Computed values

Q: What does GGA-PBEsol give for Li2MgCd3Sc2Te8 [C2]?
A: The LiCd2ScTe4–LiMg2ScTe4 mixing energy (I-42m endmembers as reference) is 0.295 meV/atom.